First-principles data

## IrZn (P-6m2)
r2SCAN results
g(E_F): 0.37 per eV per atom

## rhombohedral Li3 Pu3 S8 V1 (R-3m, rhombohedral)
r2SCAN results
g(E_F): 0.49 per eV per atom

## Y2MgAu3Zn4 (P-4m2)
r2SCAN results
g(E_F): 0.45 per eV per atom

## tetragonal Ba1 Er1 Mn2 O5 (P4/nmm, tetragonal)
r2SCAN+U results
g(E_F): 0.070 per eV per atom

## tetragonal Rh2 Si2 Sr1 (I4/mmm, tetragonal)
r2SCAN results
g(E_F): 0.26 per eV per atom

## monoclinic Pd1 Si3 Y1 (P2/m, monoclinic)
r2SCAN results
g(E_F): 0.21 per eV per atom

## Y2Ru3 (Cmce)
r2SCAN results
g(E_F): 0.59 per eV per atom

## La8Sn3Sb3 (C2)
r2SCAN+rVV10 results
g(E_F): 0.96 per eV per atom

## orthorhombic Au1 Ta2 (Fmmm, orthorhombic)
r2SCAN results
g(E_F): 0.56 per eV per atom

## tetragonal Hf3 Mg1 (I4/mmm, tetragonal)
r2SCAN results
g(E_F): 0.57 per eV per atom

## BaPd3Au9 (C2/m)
r2SCAN results
g(E_F): 0.33 per eV per atom

## tetragonal Cu3 Ge4 La2 Mg1 (P-4m2, tetragonal)
r2SCAN results
g(E_F): 0.30 per eV per atom

## monoclinic As2 La1 Ni3 (C2/m, monoclinic)
r2SCAN results
g(E_F): 0.80 per eV per atom

## trigonal Nb1 Ni2 P2 (P-3m1, trigonal)
r2SCAN results
g(E_F): 0.60 per eV per atom

## hexagonal Ba1 Ga9 Ru2 (P6/mmm, hexagonal)
r2SCAN results
g(E_F): 0.34 per eV per atom

## Ta3V3Pt2 (Pmm2)
r2SCAN results
g(E_F): 0.68 per eV per atom

## tetragonal Ir1 P4 Rh3 Y2 (P-4m2, tetragonal)
r2SCAN results
g(E_F): 0.38 per eV per atom

## tetragonal Ir1 Mg2 Pt1 (P4/mmm, tetragonal)
r2SCAN results
g(E_F): 0.28 per eV per atom

## Ca2CoNi3Ge4 (P-4m2)
r2SCAN results
g(E_F): 0.44 per eV per atom

## orthorhombic Pt2 Sn7 Sr3 (Cmmm, orthorhombic)
r2SCAN results
g(E_F): 0.48 per eV per atom

## cubic In1 Nb4 S8 (F-43m, cubic)
r2SCAN results
g(E_F): 0.54 per eV per atom

## rhombohedral Fe3 Ir1 Nb2 (R-3m, rhombohedral)
r2SCAN results
g(E_F): 0.95 per eV per atom

## V4Co5 (I4/mmm)
r2SCAN results
g(E_F): 0.74 per eV per atom

## orthorhombic Ba2 Pt1 Sb3 (Fmmm, orthorhombic)
r2SCAN+rVV10 results
g(E_F): 0.45 per eV per atom

## hexagonal Ce1 Ge4 Rh6 (P-6m2, hexagonal)
r2SCAN results
g(E_F): 0.57 per eV per atom

## cubic Mg1 Ni4 Rh1 (F-43m, cubic)
r2SCAN results
g(E_F): 1.27 per eV per atom

## trigonal Cl9 K1 Mn2 Tl3 (P-3m1, trigonal)
r2SCAN+U+rVV10 results
g(E_F): 0.15 per eV per atom

## ZrNi2B2 (Cmc21)
r2SCAN results
g(E_F): 0.58 per eV per atom

## orthorhombic Ba1 In1 Sr2 (Immm, orthorhombic)
r2SCAN results
g(E_F): 1.01 per eV per atom

## cubic S8 Sc1 Y6 (Fm-3m, cubic)
r2SCAN results
g(E_F): 0.36 per eV per atom

## tetragonal Ga1 Ru1 Ti1 (I4mm, tetragonal)
r2SCAN results
g(E_F): 0.33 per eV per atom

## cubic B3 Ca1 N6 Sr4 (Im-3m, cubic)
r2SCAN results
g(E_F): 0.48 per eV per atom